Simulation summary

SevenNet-0+D3(BJ) (machine-learned potential) gives a neutral fluorine self-interstitial in Sc2CsF7 (Cmmm) (supercell size: 30 atoms, reference: pure elements) a defect formation energy of -0.46 eV.
GGA-PBEsol gives Al4YSr (F-43m) a density of states within about 0.4 eV of the Fermi level of 0.532 states/eV per atom.
PBEsol+DMFT predicts that a (001)-oriented surface of Pt2Fe (I4/mmm) (t_film = 11.3 Å) has a largest lasting moment of a d shell in the paramagnet of 2.692 μB and a largest instantaneous moment of a d shell of 2.895 μB.
SOGGA gives a neutral Si vacancy (site 2 of 3) in Si7C (I-42m) (32-atom cell) a calculated gap between filled and empty levels of 0.000 eV.
r2SCAN+rVV10 predicts that a neutral copper vacancy in Zn2Cu4Y (I4/mmm) (supercell of 28 atoms) has a density of states within about 0.4 eV of the Fermi level of 0.410 states/eV per atom.
PET-MAD-S 1.6 (machine-learned potential) predicts that a neutral selenium antisite on the tellurium site (site 2 of 3) in Pb4SeTe3 (Pm) (supercell size: 32 atoms, reference: pure elements) has a defect formation energy of -0.24 eV.
SCAN+rVV10 predicts that a neutral boron vacancy in NbBSe (R-3m) (supercell size: 24 atoms, reference: pure elements) (remark: doubtful: it includes the strain energy of another functional's geometry) has a defect formation energy of 2.40 eV.
HSE predicts that a (10-10)-oriented surface of Pd2YSi (P6_3/mmc) (t_film = 14.7 Å) has a calculated band gap of 0.00 eV.
LDA predicts that Zn3Pt4Sc2 (C2/m) (remark: doubtful: it includes the strain energy of another functional's geometry) has an energy of formation of -0.85 eV per atom.
GGA-PBEsol predicts that a (11-20)-oriented surface of MoVTaC2 (R3m) (t_film = 4.5 Å) has a surface energy of 3.41 J/m².
HSE03 gives a (001)-oriented surface of ZrP2O7 (zirconium pyrophosphate) (Pnnm) (t_film = 8.2 Å) a calculated smallest direct gap of 3.067 eV.
PBEsol+SOC gives a (001)-oriented surface of AlFe2 (I4_1/amd) (t_film = 16.7 Å) a density of states within about 0.2 eV of the Fermi level of 0.811 states/eV per atom, a largest spin moment on one atom of 2.262 μB and a largest orbital moment on one atom, in size of 0.066 μB.